Fe2CoNi (R3m, No. 160) by PBEsol -> enthalpy of formation 0.07 eV per atom
PbTiO3 (C2/c, No. 15), Ge_{Pb} (site 2 of 2), substituted fraction x = 1/8 by PET-OMAD-S (machine-learned potential) -> ΔE_sub 0.08 eV
Zr2C (11-20) (R-3m, No. 166), 5.0 Å thick by HSE06 -> calculated E_gap 0.00 eV
BaTeSeS (Pmm2, No. 25) by r2SCAN -> ρ 5.160 g/cc, average nearest-neighbor distance ⟨dNN⟩ 2.878 Å, average distance d_avg from Se to the 2 nearest atoms 2.749 Å, average distance d_avg from S to the 2 nearest atoms 2.700 Å
Ta5Si3 (Fmmm, No. 69), In_{Ta} (11-fold site), substituted fraction x = 1/20 by HISS -> DOS near EF (about ±0.4 eV) 0.259 states/eV per atom
D019 WIr3, Zn_{Ir}, substituted fraction x = 1/18 by LDA (remark: doubtful: it includes the strain energy of another functional's geometry) -> ΔE_sub 0.96 eV
ordered Hf0.5Ti0.5Zn (Fm-3m, No. 225), V_{Hf}⁰, 32-atom host supercell, chemical potentials taken from the elemental phases by r2SCAN -> formation enthalpy 1.85 eV
Cd4Zn3S4Se3 (R3m), neutral Zn interstitial, 42-atom cell, from the pure elements by PBEsol -> formation enthalpy 2.21 eV
RhPtSi (F-43m, No. 216), Zn_{Pt}, substituted fraction x = 1/8 by LDA -> ΔE_sub 1.01 eV
MoCr3Rh4 (I4/mmm, No. 139) by WC (remark: not the ground state) -> magnetization M 0.07 μB/atom
Fe5Co6Si (Immm, No. 71), V_{Fe}⁰ (site 2 of 3), 24-atom host supercell, chemical potentials taken from the elemental phases by WC (remark: doubtful: it includes the strain energy of another functional's geometry) -> formation enthalpy 1.91 eV
CdHgOSe (100) (Pca21, No. 29), 10.0 Å thick by r2SCAN -> EA 4.97 eV
Ti4Zr2Co5Rh (I4/mmm, No. 139) by HSE06 (remark: doubtful: it includes the strain energy of another functional's geometry) -> enthalpy of formation -0.23 eV per atom
ordered Zr0.5Ti0.5Pd, film, in (110) orientation,, ~13 Å thick, indexed on the ordered crystal's axes, outermost Pd replaced by Ni by HISS -> calculated E_gap 0.00 eV
ordered Cd0.375Zn0.625O (P3m1, No. 156) by HSE06 -> calculated largest gap near EF 1.150 eV, calculated occupied-unoccupied gap 1.150 eV
Nb2FeGa3 (P63/mmc, No. 194) by PBEsol -> DOS near EF (about ±0.4 eV) 0.683 states/eV per atom, electron spin polarization in an energy window around EF -8.43 %, arithmetic mean of the Voigt and Reuss shear moduli 98.19 GPa, VRH Young's modulus 248.6 GPa, single-crystal elastic constant C11 295.2 GPa, single-crystal elastic constant C12 119.2 GPa